{"formula": "Y8SbTe4Se3", "sg": "#166", "case": "substitutional P impurity at the Te site (P_{Te}) (site 1 of 2), substitution level 1/8", "xc": "mBEEF", "electronic density of states near the Fermi level (within about 0.4 eV) [states/eV per atom]": 0.425}
{"formula": "Pd3CuGa2", "sg": "#123", "case": "(110)-oriented surface, 6.6 Å thick film", "xc": "DFT-HSE06", "remark": "doubtful", "electronic density of states near the Fermi level (within about 0.2 eV) [states/eV per atom]": 0.161}
{"formula": "RbLiCuAs", "sg": "P21/m", "xc": "PET-MAD-S 1.6 (machine-learned potential)", "formation energy [eV atom⁻¹]": -0.51}
{"formula": "HfZrTiS6", "sg": "Cm", "case": "sheet, 2 layers", "xc": "HSE12s", "remark": "doubtful: the run may have ended in a false, metastable or unconverged electronic or spin state", "calculated band gap [eV]": 1.47}
{"formula": "SrZnSn2", "sg": "P21/m", "case": "(010) surface, 11.3 Å film", "xc": "HISS", "remark": "doubtful: it includes the strain energy of another functional's geometry", "specific surface energy [J m-2]": 0.61}
{"formula": "BeCdSe2", "sg": "#122", "case": "(110)-oriented surface, 8.0 Å thick film", "xc": "HLE16", "ionization potential (IP) [eV]": 7.34}
{"formula": "Fe2AlGe", "sg": "Fm-3m", "case": "Co substituting for Fe, 1 in 16", "xc": "PBEsol+DMFT", "largest local d moment surviving at long times in the paramagnet [μ_B]": 0.247, "largest instantaneous d-shell magnetic moment [μ_B]": 1.632}
{"formula": "ordered TiIn0.5Ga0.5", "sg": "#123", "case": "(110)-oriented surface, 8.1 Å thick film", "xc": "DFT-PBEsol", "work function Φ [eV]": 4.13}
{"formula": "CaPd2Sn", "sg": "#59", "case": "(100)-oriented surface, 11.4 Å thick film", "xc": "r²SCAN-L", "remark": "doubtful: it includes the strain energy of another functional's geometry", "specific surface energy [J m-2]": 0.91}
{"formula": "Tl2ZrBr6", "sg": "#148", "case": "substitutional Cd impurity at the Tl site (Cd_{Tl}), substitution level 1/8", "xc": "DFT-HSE06", "remark": "doubtful: it includes the strain energy of another functional's geometry", "substitution energy [eV]": 1.46}
{"formula": "scheelite lutetium orthovanadate", "case": "substitutional Ti impurity at the Lu site (Ti_{Lu}), substitution level 1/4", "xc": "WC", "total spin moment per cell [μ_B]": 0.962, "maximum local spin moment [μ_B]": 0.689}
{"formula": "Sc5Se4S", "sg": "Immm", "xc": "DFT-r2SCAN", "electronic density of states near the Fermi level (within about 0.2 eV) [states/eV per atom]": 0.599}
{"formula": "NbMoRu6", "sg": "#123", "case": "substitutional W impurity at the Nb site (W_{Nb}), substitution level 1/4", "xc": "DFT-PBEsol", "electronic density of states near the Fermi level (within about 0.4 eV) [states/eV per atom]": 0.991}
{"formula": "Nb4W3", "sg": "#166", "xc": "optB86b-vdW", "electronic density of states near the Fermi level (within about 0.2 eV) [states/eV per atom]": 0.775}
{"formula": "In2ZrSe3", "sg": "#11", "case": "two-dimensional (2D) nanosheet, layer number N = 1", "xc": "r²SCAN+rVV10+SOC", "remark": "doubtful: it includes the strain energy of another functional's geometry", "formation energy [eV atom⁻¹]": -0.89}
{"formula": "Ru5Rh", "sg": "#187", "case": "(11-20)-oriented surface, 8.1 Å thick film", "xc": "DFT-PBEsol", "specific surface energy [J m-2]": 3.75}
{"formula": "WRh3", "sg": "#194", "case": "substitutional Sn impurity at the W site (Sn_{W}), substitution level 1/6", "xc": "DFT-r2SCAN", "electronic density of states near the Fermi level (within about 0.4 eV) [states/eV per atom]": 0.681}
{"formula": "Mg2MnNi3", "sg": "#194", "xc": "DFT-HSE06", "net magnetization [Bohr magnetons per atom]": 0.76}
{"formula": "GaAl2C", "sg": "#194", "case": "(10-10)-oriented surface, 5.3 Å thick film", "xc": "GAM", "electronic density of states near the Fermi level (within about 0.2 eV) [states/eV per atom]": 0.390}
{"formula": "Pb6Sn6S8TeSe3", "sg": "#8", "xc": "DFT-HSE06", "remark": "doubtful: it includes the strain energy of another functional's geometry", "energy of mixing ΔE_mix (reference states: Pb3Sn3S4Se2 and Pb3Sn3S4Te2, both in space group P3m1) [meV atom⁻¹]": 3.311}
{"formula": "FrPbSb", "sg": "C2/m", "case": "Sn substituting for Sb, 1 in 12", "xc": "DFT-r2SCAN", "substitution energy [eV]": 0.79}
{"formula": "MnRh2Al", "sg": "Fm-3m", "case": "(110) surface, 8.4 Å film", "xc": "DFT-r2SCAN", "net magnetization [Bohr magnetons per atom]": 1.21}
{"formula": "Hf2ZrS4Se2", "case": "V substituting for Zr in a sheet, 1 in 4", "xc": "DFT-PBEsol", "total spin moment per cell [μ_B]": 1, "maximum local spin moment [μ_B]": 0.913}
{"formula": "Sr3PbO5", "sg": "#215", "xc": "DFT-r2SCAN", "volume per atom [Å³ per atom]": 18.7}
{"formula": "TiSnS3Se", "sg": "#8", "case": "two-dimensional (2D) nanosheet, layer number N = 1", "xc": "r²SCAN+D3(BJ)", "cleavage energy [J m-2]": 0.32}
{"formula": "LiBaGaP2", "sg": "#12", "case": "(110)-oriented surface, 7.6 Å thick film", "xc": "HISS+SOC", "remark": "doubtful: it includes the strain energy of another functional's geometry", "specific surface energy [J m-2]": 0.93}
{"formula": "Rb2BaCd2S4", "sg": "#12", "xc": "DFT-r2SCAN", "calculated band gap [eV]": 2.09}
{"formula": "SrRhNiGa2", "sg": "#119", "case": "(100)-oriented surface, 6.2 Å thick film", "xc": "DFT-HSE06", "calculated band gap [eV]": 0.00}
{"formula": "TaMoS3Se", "sg": "#8", "xc": "HSE06+D3(BJ)", "electronic density of states near the Fermi level (within about 0.2 eV) [states/eV per atom]": 0.335}
{"formula": "PbO", "sg": "Pnma", "case": "sheet, 2 layers", "xc": "BEEF-vdW", "remark": "doubtful", "CBM effective mass [m_0]": 0.31}
{"formula": "Y2AgGa9", "sg": "P4/mmm", "case": "neutral Ga vacancy (site 1 of 4), 24-atom cell, from the pure elements", "xc": "DFT-PBEsol", "defect formation energy [eV]": 0.51}
{"formula": "Sc4Bi4Te3Se", "sg": "#107", "xc": "DFT-HSE06", "remark": "doubtful: it includes the strain energy of another functional's geometry", "formation energy [eV atom⁻¹]": -0.89}